First-principles data

Y(SeO4)F (C2/m) was studied in DFT-r2SCAN, where its bulk-to-shear modulus ratio equals 2.46, its longitudinal sound velocity equals 5.35 km/s, its transverse elastic wave velocity v_t equals 2.75 km/s, its average sound velocity equals 3.08 km/s, its T_D equals 374 K and its minimum lattice thermal conductivity equals 1.0 W/(m K).
Within DFT-r2SCAN, CaTa4Se8 (R-3m) (remark: metallic, and in good metals electrons carry most of the heat) is found to have a bulk-to-shear modulus ratio of 1.61, a longitudinal sound velocity of 3.28 km/s, a transverse elastic wave velocity v_t of 1.91 km/s, an average sound velocity of 2.12 km/s, a T_D of 219 K and a minimum lattice thermal conductivity of 0.48 W/(m K).
Within DFT-r2SCAN, MgV2Rh3 (P4/mmm, tetragonal) (remark: metallic, and in good metals electrons carry most of the heat) is found to have a bulk-to-shear modulus ratio of 2.12, a longitudinal sound velocity of 5.79 km/s, a transverse elastic wave velocity v_t of 3.12 km/s, an average sound velocity of 3.48 km/s, a T_D of 429 K and a minimum lattice thermal conductivity of 1.1 W/(m K).
LiAlSe2 (Pna21, orthorhombic) was studied in DFT-r2SCAN, where its bulk-to-shear modulus ratio equals 2.01, its longitudinal sound velocity equals 4.40 km/s, its transverse elastic wave velocity v_t equals 2.41 km/s, its average sound velocity equals 2.68 km/s, its T_D equals 280 K and its minimum lattice thermal conductivity equals 0.63 W/(m K).
PtCr2Te6 (P-31m) was studied in r2SCAN+rVV10 (remark: metallic, and in good metals electrons carry most of the heat), where its bulk-to-shear modulus ratio equals 3.03, its longitudinal sound velocity equals 2.72 km/s, its transverse elastic wave velocity v_t equals 1.30 km/s, its average sound velocity equals 1.47 km/s, its T_D equals 147 K and its minimum lattice thermal conductivity equals 0.34 W/(m K).
Ce2Mo2C3 (C2/m, monoclinic) was studied in DFT-r2SCAN (remark: metallic, and in good metals electrons carry most of the heat), where its bulk-to-shear modulus ratio equals 1.68, its longitudinal sound velocity equals 5.74 km/s, its transverse elastic wave velocity v_t equals 3.30 km/s, its average sound velocity equals 3.67 km/s, its T_D equals 441 K and its minimum lattice thermal conductivity equals 1.1 W/(m K).
Au3Zn (I4/mmm, tetragonal) was studied in DFT-r2SCAN (remark: metallic, and in good metals electrons carry most of the heat), where its bulk-to-shear modulus ratio equals 5.04, its longitudinal sound velocity equals 3.36 km/s, its transverse elastic wave velocity v_t equals 1.33 km/s, its average sound velocity equals 1.51 km/s, its T_D equals 176 K and its minimum lattice thermal conductivity equals 0.51 W/(m K).
CoSbSe (Pmn21, orthorhombic) was studied in DFT-r2SCAN, where its bulk-to-shear modulus ratio equals 1.42, its longitudinal sound velocity equals 5.25 km/s, its transverse elastic wave velocity v_t equals 3.16 km/s, its average sound velocity equals 3.50 km/s, its T_D equals 393 K and its minimum lattice thermal conductivity equals 0.92 W/(m K).
SrF4 (C2/m) was studied in DFT-r2SCAN, where its bulk-to-shear modulus ratio equals 1.58, its longitudinal sound velocity equals 4.13 km/s, its transverse elastic wave velocity v_t equals 2.42 km/s, its average sound velocity equals 2.68 km/s, its T_D equals 334 K and its minimum lattice thermal conductivity equals 0.87 W/(m K).
BaPF (Cmcm) was studied in DFT-r2SCAN (remark: metallic, and in good metals electrons carry most of the heat), where its bulk-to-shear modulus ratio equals 1.87, its longitudinal sound velocity equals 4.30 km/s, its transverse elastic wave velocity v_t equals 2.40 km/s, its average sound velocity equals 2.68 km/s, its T_D equals 282 K and its minimum lattice thermal conductivity equals 0.64 W/(m K).
Within DFT-r2SCAN, V4C2AsS (P-6m2, hexagonal) (remark: metallic, and in good metals electrons carry most of the heat) is found to have a bulk-to-shear modulus ratio of 1.68, a longitudinal sound velocity of 7.94 km/s, a transverse elastic wave velocity v_t of 4.57 km/s, an average sound velocity of 5.08 km/s, a T_D of 670 K and a minimum lattice thermal conductivity of 1.9 W/(m K).
Within DFT-r2SCAN, BaCa(HPO4)2 (P21/c, monoclinic) is found to have a bulk-to-shear modulus ratio of 2.02, a longitudinal sound velocity of 5.42 km/s, a transverse elastic wave velocity v_t of 2.96 km/s, an average sound velocity of 3.30 km/s, a T_D of 429 K and a minimum lattice thermal conductivity of 1.2 W/(m K).
Within r2SCAN+rVV10, PHSF2 (P21/c, monoclinic) is found to have a bulk-to-shear modulus ratio of 1.59, a longitudinal sound velocity of 2.93 km/s, a transverse elastic wave velocity v_t of 1.72 km/s, an average sound velocity of 1.90 km/s, a T_D of 226 K and a minimum lattice thermal conductivity of 0.56 W/(m K).
Within DFT-r2SCAN, WIr5Ga4 (P4/mmm, tetragonal) (remark: metallic, and in good metals electrons carry most of the heat) is found to have a bulk-to-shear modulus ratio of 2.63, a longitudinal sound velocity of 4.86 km/s, a transverse elastic wave velocity v_t of 2.44 km/s, an average sound velocity of 2.74 km/s, a T_D of 338 K and a minimum lattice thermal conductivity of 0.93 W/(m K).
Within r2SCAN+rVV10, C13H12S2 (P21212, orthorhombic) is found to have a bulk-to-shear modulus ratio of 2.50, a longitudinal sound velocity of 3.51 km/s, a transverse elastic wave velocity v_t of 1.79 km/s, an average sound velocity of 2.01 km/s, a T_D of 279 K and a minimum lattice thermal conductivity of 0.86 W/(m K).
Within DFT-r2SCAN, spinel CdAl2S4 is found to have a bulk-to-shear modulus ratio of 2.44, a longitudinal sound velocity of 6.18 km/s, a transverse elastic wave velocity v_t of 3.18 km/s, an average sound velocity of 3.56 km/s, a T_D of 394 K and a minimum lattice thermal conductivity of 0.96 W/(m K).
Within DFT-r2SCAN, ordered Mg0.5Zn0.5S (P3m1, trigonal) is found to have a bulk-to-shear modulus ratio of 2.62, a longitudinal sound velocity of 5.81 km/s, a transverse elastic wave velocity v_t of 2.92 km/s, an average sound velocity of 3.28 km/s, a T_D of 353 K and a minimum lattice thermal conductivity of 0.85 W/(m K).
Within DFT-r2SCAN, Ti8Co3Ag (P4/mmm, tetragonal) (remark: metallic, and in good metals electrons carry most of the heat) is found to have a bulk-to-shear modulus ratio of 1.87, a longitudinal sound velocity of 6.11 km/s, a transverse elastic wave velocity v_t of 3.42 km/s, an average sound velocity of 3.80 km/s, a T_D of 458 K and a minimum lattice thermal conductivity of 1.2 W/(m K).
Within DFT-r2SCAN, La4Ir2Pd (C2/m, monoclinic) (remark: metallic, and in good metals electrons carry most of the heat) is found to have a bulk-to-shear modulus ratio of 3.15, a longitudinal sound velocity of 3.02 km/s, a transverse elastic wave velocity v_t of 1.42 km/s, an average sound velocity of 1.60 km/s, a T_D of 154 K and a minimum lattice thermal conductivity of 0.34 W/(m K).
Within DFT-r2SCAN, ordered FeAs1.5P0.5 (Pm, monoclinic) is found to have a bulk-to-shear modulus ratio of 1.17, a longitudinal sound velocity of 6.91 km/s, a transverse elastic wave velocity v_t of 4.37 km/s, an average sound velocity of 4.80 km/s, a T_D of 588 K and a minimum lattice thermal conductivity of 1.5 W/(m K).
MgGa2Te2Se2 (P1, triclinic) was studied in r2SCAN+rVV10, where its bulk-to-shear modulus ratio equals 1.87, its longitudinal sound velocity equals 3.54 km/s, its transverse elastic wave velocity v_t equals 1.98 km/s, its average sound velocity equals 2.20 km/s, its T_D equals 215 K and its minimum lattice thermal conductivity equals 0.45 W/(m K).
MgVO2 (Fd-3m, cubic) was studied in r2SCAN+U, where its bulk-to-shear modulus ratio equals 1.49, its longitudinal sound velocity equals 8.51 km/s, its transverse elastic wave velocity v_t equals 5.07 km/s, its average sound velocity equals 5.61 km/s, its T_D equals 784 K and its minimum lattice thermal conductivity equals 2.3 W/(m K).
Sr3CrSb2O9 (P-3m1, trigonal) was studied in r2SCAN+U (remark: metallic, and in good metals electrons carry most of the heat), where its bulk-to-shear modulus ratio equals 1.68, its longitudinal sound velocity equals 6.92 km/s, its transverse elastic wave velocity v_t equals 3.99 km/s, its average sound velocity equals 4.43 km/s, its T_D equals 561 K and its minimum lattice thermal conductivity equals 1.5 W/(m K).
Within DFT-r2SCAN, Y2MgPt3Ga4 (P-4m2, tetragonal) (remark: metallic, and in good metals electrons carry most of the heat) is found to have a bulk-to-shear modulus ratio of 4.01, a longitudinal sound velocity of 4.07 km/s, a transverse elastic wave velocity v_t of 1.76 km/s, an average sound velocity of 1.99 km/s, a T_D of 223 K and a minimum lattice thermal conductivity of 0.60 W/(m K).